Computed values

| Formula | Symmetry | Theory | Remark | Mixing energy relative to GeSi₇ and SnSi₇ in the C2/m structure [meV atom⁻¹] |
|---|---|---|---|---|
| monoclinic ordered Sn₀.₀₆₂₅Ge₀.₀₆₂₅Si₀.₈₇₅ | Cm | PBE+rVV10L | doubtful: it includes the strain energy of another functional's geometry | 2.600 |